Calculated properties

tetragonal ZrO<sub>2</sub> (P42/nmc) whose cation sites are 6.25% Y and 6.25% Gd and whose O sites are 3.12% vacant for charge compensation, stress-free, one quasi-random Zr28Y2Gd2O62 cell | HSE06 on r2SCAN+rVV10 geometries (remark: the same calculation in r2SCAN+rVV10 missed its lab check; a more distorted form of the stress-free polar phase is lower) | energy difference from the polar Pca2_1 phase, E − E(Pca2_1) -45.7 meV per formula unit
Ce-doped m-Hf<sub>0.25</sub>Zr<sub>0.75</sub>O<sub>2</sub> (P21/c), 6.25 cat% Ce, stress-free, one quasi-random Zr23Hf7Ce2O64 cell | HSE06 on r2SCAN+rVV10 geometries (remark: not checked against measurements) | energy difference from the polar Pca2_1 phase, E − E(Pca2_1) -51.3 meV per formula unit
Ge-doped m-ZrO<sub>2</sub> (space group P21/c), 6.25 cat.% Ge, with uncompensated O vacancies at 3.12% of O sites, stress-free, one quasi-random Zr30Ge2O62 cell | HSE06 on r2SCAN+rVV10 geometries (remark: not checked against measurements) | energy difference from the polar Pca2_1 phase, E − E(Pca2_1) -43.3 meV per formula unit
Ti-doped m-Hf<sub>0.5</sub>Zr<sub>0.5</sub>O<sub>2</sub> (P21/c), 6.25 cat% Ti, stress-free, one quasi-random Hf15Zr15Ti2O64 cell | DFT (PBEsol) (remark: not checked against measurements) | energy difference from the polar Pca2_1 phase, E − E(Pca2_1) -60.0 meV per formula unit
ZrO<sub>2</sub> + 12.5 at.% Yb (cation basis), orthorhombic Pbca, antipolar, with 3.12% of O sites empty to balance the dopant charge, stress-free, one quasi-random Zr28Yb4O62 cell | DFT (PBEsol) (remark: not checked against measurements) | energy difference from the polar Pca2_1 phase, E − E(Pca2_1) -9.9 meV per formula unit
nitrogen-doped t-Hf<sub>0.5</sub>Zr<sub>0.5</sub>O<sub>2</sub> (P42/nmc), anion-site dopant fraction 6.25%, compensating oxygen-vacancy fraction 3.12% of O sites, stress-free, one quasi-random Hf16Zr16O58N4 cell | DFT (PBEsol) (remark: the same calculation in r2SCAN+rVV10 missed its lab check) | energy difference from the polar Pca2_1 phase, E − E(Pca2_1) 7.7 meV per formula unit
Ti-doped m-HfO<sub>2</sub> (P21/c), 25 cat% Ti, stress-free, one quasi-random Hf24Ti8O64 cell | r2SCAN+rVV10 (remark: not checked against measurements) | energy difference from the polar Pca2_1 phase, E − E(Pca2_1) -65.0 meV per formula unit
ytterbium-doped Hf<sub>0.5</sub>Zr<sub>0.5</sub>O<sub>2</sub>, monoclinic P21/c polymorph, 6.25% cation-site substitution, 1.56% of O sites vacant as compensation, stress-free, one quasi-random Hf15Zr15Yb2O63 cell | DFT (r2SCAN) (remark: not checked against measurements) | energy difference from the polar Pca2_1 phase, E − E(Pca2_1) -47.4 meV per formula unit